Simulation summary

With ωB97X-D3(BJ), we obtain for gaseous In(vinyl)3⁺ (doublet, cation of: trivinylindium) a center-to-ligand d_min(In–C) of 2.076 Å, a maximum In–C distance (central atom to ligand) of 2.464 Å, a smallest angle subtended at indium by two bonded carbon atoms of 99 deg and a largest carbon–indium–carbon bond angle of 162 deg. Calculations on gaseous InCpMe⁺ (singlet, cation of: (cyclopentadienyl)(methyl)indium) with ωB97X-D3(BJ) yield a center-to-ligand d_min(In–C) of 2.091 Å, a maximum In–C distance (central atom to ligand) of 2.364 Å and a carbon–indium–cyclopentadienyl angle of 179 deg. With PBE0-D3(BJ), we obtain for gaseous InMe2(CH2Ph) a shortest In–C bond distance between the central atom and a ligand of 2.159 Å, a longest In-C bond length, centre to ligand of 2.198 Å, a central In atomic charge from intrinsic atomic orbitals of 1.00 e and a Bader charge of the central In atom of 1.23 e. With ωB97X-D3(BJ), we obtain for gaseous InMe3(PMe3)⁺ (doublet, cation of: trimethyl(trimethylphosphine)indium) a center-to-ligand d_min(In–C) of 2.120 Å, a maximum In–C distance (central atom to ligand) of 2.634 Å, a r(In-P) of 2.603 Å, a smallest angle subtended at indium by two bonded carbon atoms of 95 deg, a largest carbon–indium–carbon bond angle of 144 deg and a min ∠C-In-P of 93 deg. Calculations on gaseous InMe2(OH)⁺ (doublet, cation of: hydroxodimethylindium) with ωB97X-D3(BJ) yield a center-to-ligand d_min(In–C) of 2.092 Å, a maximum In–C distance (central atom to ligand) of 2.524 Å, a r(In-O) of 1.917 Å, a θ(C–In–C) of 103 deg, a min ∠C-In-O of 89 deg and a maximum C-In-O angle of 168 deg. With ωB97X-D3(BJ), we obtain for gaseous InMe3(C2H4) (name: (ethylene)trimethylindium) a center-to-ligand d_min(In–C) of 2.160 Å, a maximum In–C distance (central atom to ligand) of 2.871 Å, a smallest angle subtended at indium by two bonded carbon atoms of 119 deg, a largest carbon–indium–carbon bond angle of 120 deg, a smallest C-In-C2H4 angle of 92 degrees and a largest C-In-C2H4 angle of 96 degrees.